| compound | space group | case | functional | remark | result | experiment |
|---|---|---|---|---|---|---|
| orthorhombic Hf2Al3 | Fdd2, orthorhombic | (100)-oriented surface, 9.5 Å thick film | LDA | doubtful: it includes the strain energy of another functional's geometry | surface energy 2.03 J/m² | - |
| monoclinic Sn2Si3Ge5 | Cm, monoclinic | point defect B_Si (site 2 of 3), on 1 of 9 sublattice sites | PBE | doubtful | substitution energy 1.08 eV | - |
| ZrVN2 | R-3m | (10-10) surface, 5.4 Å film | LDA | doubtful: it includes the strain energy of another functional's geometry | surface energy 2.70 J/m² | - |
| SnGeTe2 | Cm | (010) surface, 4.3 Å film | PET-OMat-S (machine-learned potential) | - | surface energy 0.16 J/m² | - |
| tetragonal TiMoC | I-4m2, tetragonal | - | SevenNet-0 (machine-learned potential) | - | elastic constant C44 75.64 GPa; Poisson's ratio (Hill average) 0.289; longitudinal speed of sound in a polycrystal 6.974 km/s; transverse speed of sound in a polycrystal 3.797 km/s; elastic Debye temperature 539.3 K | - |
| orthorhombic AgCu2Sn | Cmcm, orthorhombic | point defect Ag_Cu^{×}, 32-site supercell | r2SCAN | - | density of states within about 0.4 eV of the Fermi level 0.264 states/eV per atom | - |
| rhombohedral Zn2Ti3O8 | R-3m, rhombohedral | (0001)-oriented surface, 4.7 Å thick film | PBEsol | - | calculated band gap 2.60 eV | - |
| Cr2In | I4/mmm | (100) surface, 9.0 Å film | LDA | - | work function 4.31 eV | - |
| monoclinic GaAl4As3Sb2 | Cm, monoclinic | point defect Si_Sb (site 1 of 2), on 1 of 6 sublattice sites | PBEsol+D3(BJ) | doubtful: it includes the strain energy of another functional's geometry | substitution energy 0.72 eV | - |
| rhombohedral NaSbTe2 | R-3m, rhombohedral | (11-20)-oriented surface, 10.9 Å thick film | PBE+D3(BJ) | doubtful: it includes the strain energy of another functional's geometry | surface energy 0.56 J/m² | - |
| Mg3H2Cl4 | - | (100) film, about 7 Å thick (on the ordered crystal's own axes), with F for the outermost Cl | PBEsol | - | height between the outermost atoms 5.721 Å; distance from a replaced site to the nearest atom of the rest of the film 1.923 Å | - |
| hexagonal Laves phase TaCr2 | - | (10-10)-oriented surface, 8.4 Å thick film | PBEsol | doubtful | work function 4.36 eV | - |
| L12 Pd3Au | Pm-3m | - | r2SCAN | doubtful | density of states within about 0.4 eV of the Fermi level 1.086 states/eV per atom | - |
| Sr2SnSbP2 | P4mm | - | r2SCAN+SOC | doubtful | density of states within about 0.4 eV of the Fermi level 0.237 states/eV per atom | - |
| zinc-blende aluminum nitride | - | (110)-oriented surface, 10.9 Å thick film | PBE | - | electron affinity 3.04 eV | AlN (P63mc): electron affinity 1.9 eV |
| Si2GeSn | Pmm2 | V substituting for Si (next to 2 Si and 2 Sn), under -2.4% of biaxial strain in the (001) plane ({001} on the underlying tetragonal axes), 1 in 16 | PBE | doubtful: the moment doesn't fit the electron count, so bands are partly filled on this k-mesh | net spin moment of the cell 2.38 μB; largest spin moment on one atom 2.023 μB | - |
| hexagonal TaN (tantalum nitride) | P-62m, hexagonal | (10-10)-oriented surface, 15.1 Å thick film | PET-MAD-S 1.6 (machine-learned potential) | - | surface energy 3.46 J/m² | - |
| rhombohedral LiFe6Ge4 | R-3m, rhombohedral | (0001)-oriented surface, 12.7 Å thick film | PBE | not the ground state | density of states at the Fermi level 0.715 states/eV per atom; spin polarisation near the Fermi level -66.28 %; largest spin moment on one atom 1.924 μB | - |
| beta-tin silicon | I41/amd, tetragonal | (001)-oriented surface, 8.6 Å thick film | PBEsol | - | calculated band gap 0.00 eV | bulk Si (diamond, Fd-3m): band gap 1.11 eV (298 K) |
| tetragonal AlBP2 | P-4m2, tetragonal | - | PET-OMat-S (machine-learned potential) | - | volume 16.0 Å³ per atom | - |
| ZnI2 (zinc iodide) | - | ultrathin sheet | HSE06 | - | electron affinity 2.89 eV | - |
| 2H-WSSe | - | ultrathin sheet, 3 layers thick | r2SCAN+D3(BJ) | - | mean distance to the nearest neighbour 2.450 Å; height between the outermost atoms 16.01 Å; mean spacing of the layers 6.389 Å | - |
| trigonal TaNbC | P3m1, trigonal | vanadium atom occupying a Nb lattice site, with 25% vanadium | PBEsol | - | density of states within about 0.4 eV of the Fermi level 0.415 states/eV per atom | - |
| trigonal TaNb2C3 | P-3m1, trigonal | point defect Pb_Nb, on 1 of 8 sublattice sites | optB88-vdW | - | density of states within about 0.4 eV of the Fermi level 0.353 states/eV per atom | - |
| ilmenite-type potassium metaantimonate | - | - | PBEsol | - | energy of formation -1.67 eV per atom | - |
| monoclinic In2Ga2SSe3 | Cm, monoclinic | - | r2SCAN+D3(BJ) | - | volume 26.1 Å³ per atom | - |
| orthorhombic Ba2Ge | Pnma, orthorhombic | (010)-oriented surface, 5.5 Å thick film | PBE | - | mean distance to the nearest neighbour 3.290 Å; distance between the film's outermost nuclei 3.145 Å; shortest distance between two atoms 3.290 Å | - |
| monoclinic W4Se7Te | Pm, monoclinic | point defect V_Se^{×} (site 4 of 7), 24-site supercell | HSE06@PBE | - | calculated widest gap near the Fermi level 0.981 eV; calculated gap between filled and empty levels 0.981 eV | - |
| rhombohedral B2CSe | R3m, rhombohedral | ultrathin sheet, 3 layers thick | rev-vdW-DF2 | - | ionization potential 4.08 eV | - |
| monoclinic Ga2Al2SnO8 | C2/m, monoclinic | point defect Cl_O (site 2 of 4), with 6.25% chlorine | r2SCAN | - | lattice constant a 12.09 Å; lattice constant b 3.097 Å; lattice constant c 9.525 Å; mean distance from the doped site to its 3 nearest neighbours 2.470 Å; change in volume per atom 7.430 % | - |
| trigonal Nb2N3 | P-3m1, trigonal | (10-10)-oriented surface, 7.8 Å thick film | LDA | - | density of states within about 0.2 eV of the Fermi level 0.255 states/eV per atom | - |
| monoclinic zirconia | - | point defect V_O^{×} (3-fold site), supercell size: 24 atoms, chemical potential limit: Zr-rich | MACE-MPA-0 (machine-learned potential) | - | defect formation energy 0.59 eV | - |